OH-terminated α-cristobalite SiO2(101) with 4.9 single Si-OH groups per nm², band of the antisymmetric Si-C stretch of CH3 bonded to Si (mixed with the rock of CH3 bonded to Si; skeletal bend at Si bonded to two C, N and O; one mode per cell) at the reacting site after the step O-H* + SiMe3(NEt2) → O-SiMe2(NEt2)* + CH4, simulation cell of 1.6 nm² by DFT-PBEsol (remark: not checked against measurements; the product may have lower forms; rough, from few k-points) => infrared band strength per cell, summed over the two in-plane axes 120 km/mol